tetragonal (P4mm) PbTiO3(001) sandwiched between SrO-terminated SrRuO3(001) electrodes under short-circuit conditions, 17 cation planes thick, ending in TiO2, cubic perovskite SrRuO3 strained to fit the film, abrupt single-domain model, with Sn in place of all the outermost cations at its top interface by LDA on r2SCAN+rVV10 geometries (remark: not checked against measurements) -> energy difference between polarization states (up minus down) 0.25 J/m^2
gaseous FeOF⁻, quintet, anion of: fluorooxoiron by ωB97X-D3(BJ) -> ω_1 (harmonic, 4 modes in ascending order) 151 cm⁻¹, ω_2 (harmonic, 4 modes in ascending order) 154 cm⁻¹, ω_3 (harmonic, 4 modes in ascending order) 509 cm⁻¹, ω_4 (harmonic, 4 modes in ascending order) 855 cm⁻¹
yttrium-doped HfO2 in the polar Pca2_1 phase, Y on 6.25% of cation sites with compensating V_O on 1.56% of O sites, (001) film, +1% biaxial strain, one Hf30Y2O63 SQS by LDA (remark: not checked against measurements) -> a-axis lattice parameter 5.246 angstrom, b-axis lattice constant 5.042 angstrom, c 4.993 angstrom
Pd at the coincidence interface of Cu(111) with Ta-terminated trigonal Ta2N(0001), substituting for Cu 3.2 Å from the interface plane, one solute atom per 0.72 nm², matched at 13:9 surface cells, rotated by 13.9°, Ta2N strained by -1.2% and -1.2% by r2SCAN (remark: not checked against measurements; an idealized interface, with no sites tried inside the Ta2N) -> segregation energy relative to a substitutional site in bulk Cu (negative = favorable segregation) -0.05 eV
amorphous Si3N4 surface with 4.3 NH2 and 4.3 NH groups per nm², as against an amorphous SiO2 surface with 4.1 OH groups per nm², initial uptake of tricarbonyl(1,3-cyclohexadiene)ruthenium with no inhibitor, under 10 Pa of precursor by transition-state theory on ωB97M-V//r2SCAN+rVV10 (no better than guessing on published processes) (remark: r2SCAN+rVV10 missed its lab check on sticking probabilities; first steps on ideal surfaces, not a film's selectivity; one patch of a glass that a learned potential made; the limits are for a further step that takes 1 s or no time; the slab has a lower form; this approach missed its lab check on selectivity; uptake on SiO2 may be too low) -> lower limit of log10(uptake rate on Si3N4 / uptake rate on SiO2) at 150 °C -10.3, lower limit of log10(uptake rate on Si3N4 / uptake rate on SiO2) at 250 °C -8.1, lower limit of log10(uptake rate on Si3N4 / uptake rate on SiO2) at 350 °C -6.7, log10 of the Si3N4/SiO2 uptake rate ratio, upper limit, at 150 °C -2.6, log10 of the Si3N4/SiO2 uptake rate ratio, upper limit, at 250 °C -2.0, log10 of the Si3N4/SiO2 uptake rate ratio, upper limit, at 350 °C -1.8
the aqueous cleavage of the Si-N bond of Si(OH)3-NH2 (a cluster model of silicon nitride) by water (helped by acetic acid), 3 further explicit waters, etchant at 1 mol/L, associative path by PBE0-D3(BJ)/SMD//B3LYP-D4 (remark: this method missed its lab check) -> Gibbs free energy of association of the separated reactants into the reactant complex at 25 °C -6.5 kJ/mol, Gibbs energy of activation for TS1 measured from the separated reactants (Si-O formation and H transfer, 25 °C) 15.9 kJ/mol, G(adduct intermediate) − G(separated reactants) at 25 °C -12.2 kJ/mol, Gibbs free energy of TS2 (Si–N bond cleavage) relative to the separated reactants at 25 °C 2.6 kJ/mol, product-complex free energy at 25 °C, referenced to the free reactants -63.9 kJ/mol
an isolated pair of neutral Sb and Pt atoms, lowest electronic state found by scalar-relativistic r2SCAN -> highest occupied molecular orbital energy at a separation of 1.5 Å -4.51 eV, highest occupied molecular orbital energy at a separation of 1.6 Å -4.41 eV, highest occupied molecular orbital energy at a separation of 1.8 Å -4.42 eV, highest occupied molecular orbital energy at a separation of 2 Å -4.58 eV, highest occupied molecular orbital energy at a separation of 2.2 Å -4.78 eV
Al7BN8 (Cm, no. 8), titanium replacing boron (TiB), atomically ordered alloy by r2SCAN -> QTAIM charge of the Ti atom with the defect in the +1 charge state 2.07 e, QTAIM charge of the Ti atom with the defect in the 0 charge state 1.81 e, QTAIM charge of the Ti atom with the defect in the -1 charge state 1.45 e
MnP-type PdSi, r2SCAN cell and atomic positions, with c > a > b by PBEsol + Boltzmann transport with a constant relaxation time (remark: the same calculation in r2SCAN missed its lab check on Hall coefficients for a constant mean free path) -> ordinary low-field Hall coefficient R_H for B ∥ a at 295 K (negative for electrons) 0.585 ×10⁻¹⁰ m³/C, ordinary Hall coefficient R_0 at 295 K in a weak field parallel to b (negative for electron-like carriers) -2.91 ×10⁻¹⁰ m³/C, initial slope dρ_H/dB of the ordinary Hall resistivity at 295 K for B ∥ c (negative if electron-like) 0.608 ×10⁻¹⁰ m³/C, ordinary R_H at 295 K (low-field limit, directional average, negative if electron-like) -0.571 ×10⁻¹⁰ m³/C
α-cristobalite SiO2(101) with 4.9 single silanols per nm², adsorbed product of the step Hf-O-H* + SiMe3(NMe2) → Hf-O-SiMe3* + HNMe2 (earlier: HfCl4 binds at O-H and loses Cl as HCl, then H2O replaces the grafted group's Cl with OH, releasing HCl (three times)), coverage 0.61 per nm² by r2SCAN on r2SCAN+rVV10 geometries (remark: the product may have lower forms) -> vacuum level (VL) shift due to the adsorbate, referenced to the adsorbate-free surface -0.42 eV
conversion of aqueous [Cu(H2O)4]⁺ and CN⁻ into dissolved [Cu(CN)(H2O)3] plus H2O, ligand, in any protonation state: cyanide by ωB97M-V/C-PCM//B3LYP-D4 with no outer waters (remark: the same calculation in ωB97M-V/SMD missed its lab check) -> log10 of the complex formation constant at 25 °C 16.8
free-standing monolayer 1H-MoS2 at 2% biaxial tension with two S vacancies, one in each face and as close as possible, plus one adsorbed Au atom by RPBE on r2SCAN+rVV10 geometries (remark: the same calculation in r2SCAN+rVV10 missed its lab check) -> −ΔE_ads at the most stable site, relative to the free atom 2.07 eV, relative energy of the deepest site (zero: adatom on pristine sheet) -1.72 eV